We ran r2SCAN+rVV10 on CsAlTe2 [#122] and found that its atomic volume is 39 Å³ per atom.
We ran HSE06 on BeAlPTe [#160] and found that its atomic volume is 21 Å³ per atom.
When CsBa2Pd2Si15 [#216] is calculated with r2SCANh, the atomic volume is 21 Å³ per atom.
We ran r2SCAN on ScHf2Ir2PdBiSb2 [Imm2] and found that its atomic volume is 21 Å³ per atom.
When Pb4La4Ti7O24 [#146] is calculated with r2SCANh, the atomic volume is 13 Å³ per atom.
When TbRh3B2 [#191] is calculated with r2SCAN+rVV10, the atomic volume is 13 Å³ per atom.
We ran r2SCAN on AlSnF5 [#19] and found that its atomic volume is 13 Å³ per atom.
When Ta9Ir8AuGa2Ge7 [#119] is calculated with r2SCAN, the atomic volume is 18 Å³ per atom.
When TiTa3 [#12] is calculated with r2SCAN, the atomic volume is 18 Å³ per atom.
When YScO2S [P3m1] is calculated with r2SCAN, the atomic volume is 15 Å³ per atom.
We ran r2SCAN on NaNb2CN2 [#194] and found that its atomic volume is 12 Å³ per atom.
We ran r2SCAN+U on Rh2WO6 [#60] and found that its atomic volume is 11 Å³ per atom.
We ran r2SCAN+rVV10 on MgPt2Ga2 [#164] and found that its atomic volume is 17 Å³ per atom.
We ran r2SCAN+rVV10 on Rb2SnTe4 [#11] and found that its atomic volume is 41 Å³ per atom.
We ran r2SCAN on Ba3Al3N5 [#198] and found that its atomic volume is 18 Å³ per atom.
We ran r2SCAN on LiGa3Al6SnAs10 [R3m] and found that its atomic volume is 23 Å³ per atom.
When Ba3Al4O9 [#163] is calculated with PBEsol, the atomic volume is 17 Å³ per atom.
We ran r2SCAN+U on Fe4B6O13 [#121] and found that its atomic volume is 9 Å³ per atom.
When ordered Ga0.5Al1.5S3 [#1] is calculated with r2SCAN, the atomic volume is 22 Å³ per atom.
When TaCrB2 [#38] is calculated with PBEsol, the atomic volume is 10 Å³ per atom.
We ran r2SCAN on BaZrSi3O9 [P-6c2] and found that its atomic volume is 14 Å³ per atom.
When K4Ti9O20 [#5] is calculated with r2SCAN+U, the atomic volume is 13 Å³ per atom.
When Ba2GaTaO6 [#225] is calculated with HSE06, the atomic volume is 13 Å³ per atom.
We ran r2SCAN+rVV10 on Tl3Te4 [#220] and found that its atomic volume is 32 Å³ per atom.